First-principles data

formula  space group  system  method  remark  result
monoclinic Ca<sub>5</sub>As<sub>4</sub>P<sub>4</sub>  C2/m  -  r²SCAN  -  atomic volume 23.9 Å³ per atom
trigonal CsPbTlBr<sub>6</sub>  P312  (11-20) surface, 11.3 Å film  PBEsol+D3(BJ)  -  electron affinity 4.77 eV
tetragonal Ga<sub>2</sub>SiS  I-42d  -  r²SCAN+D3(BJ)-ATM  doubtful  hole effective mass (harmonic mean over directions) 0.704 m0
rhombohedral In<sub>2</sub>Al<sub>2</sub>BAs<sub>5</sub>  R3m  In-site Ge (site 2 of 2), 1 in 8  DFT-LDA  doubtful: it includes the strain energy of another functional's geometry  substitution energy E<sub>sub</sub> 0.63 eV
monoclinic Bi<sub>3</sub>SbS<sub>2</sub>Se<sub>2</sub>Te<sub>2</sub>  Cm  -  PBEsol+D3  -  theoretical band-gap energy 0.15 eV
trigonal ordered In<sub>0.25</sub>Al<sub>0.75</sub>As<sub>0.125</sub>Sb<sub>0.875</sub>  P3m1  neutral Sb vacancy defect (site 5 of 7), 48-atom cell, from the pure elements  MACE-MPA-0 (machine-learned potential)  -  ΔE<sub>f</sub> 2.95 eV
rhombohedral LaYAsSb  R3m  (11-20) surface, 10.8 Å film  vdW-DF-cx  doubtful: it includes the strain energy of another functional's geometry  specific surface energy 1.31 J m⁻²
rhombohedral Au<sub>2</sub>In<sub>2</sub>SnBi  R3m  neutral Sn-on-Bi antisite defect, 24-atom cell  GGA-PBEsol  -  DOS within ~0.4 eV of E<sub>F</sub> 0.393 states/eV per atom